Computed values

trigonal BiB₂O₄F in P3₂ by r2SCAN with HSE06 band edges => p-type Fermi-level pinning energy relative to the valence band maximum 1.90 eV
tetragonal YNbO₄ by r2SCAN with HSE06 band edges => p-type Fermi-level pinning energy relative to the valence band maximum 1.36 eV
hexagonal Sr₃Ta₆Si₄O₂₆ in P-62m by r2SCAN with HSE06 band edges => p-type Fermi-level pinning energy relative to the valence band maximum 1.94 eV
tetragonal Be₄Te₃Se in P-4m2 by r2SCAN with HSE06 band edges => p-type Fermi-level pinning energy relative to the valence band maximum -0.72 eV, EC − EF at the n-type dopability limit 0.57 eV
ecandrewsite (ZnTiO₃) by r2SCAN with HSE06 band edges => p-type Fermi-level pinning energy relative to the valence band maximum 2.01 eV, EC − EF at the n-type dopability limit 0.74 eV
trigonal BiSnSbO₆ in P312 by r2SCAN with HSE06 band edges => p-type Fermi-level pinning energy relative to the valence band maximum 1.60 eV, EC − EF at the n-type dopability limit 0.77 eV
monoclinic BaIn₂O₄ in P2₁/m by r2SCAN with HSE06 band edges => p-type Fermi-level pinning energy relative to the valence band maximum 1.02 eV, EC − EF at the n-type dopability limit -0.43 eV
Sr6ZrO8 in Fm-3m by r2SCAN with HSE06 band edges => p-type Fermi-level pinning energy relative to the valence band maximum 1.38 eV, EC − EF at the n-type dopability limit -0.07 eV
tetragonal Cu₂MgSiS₄ in I-42m by r2SCAN with HSE06 band edges => p-type Fermi-level pinning energy relative to the valence band maximum 0.21 eV, EC − EF at the n-type dopability limit 1.78 eV
orthorhombic AgInS₂ by r2SCAN with HSE06 band edges => p-type Fermi-level pinning energy relative to the valence band maximum 0.17 eV, EC − EF at the n-type dopability limit -0.16 eV
rhombohedral CdGa₄P₄S in R3m by r2SCAN with HSE06 band edges => p-type Fermi-level pinning energy relative to the valence band maximum 0.15 eV, EC − EF at the n-type dopability limit 0.44 eV
monoclinic Ba₂Sr₃As₄ in P2₁/c by r2SCAN+rVV10 with HSE06 band edges => p-type Fermi-level pinning energy relative to the valence band maximum -0.31 eV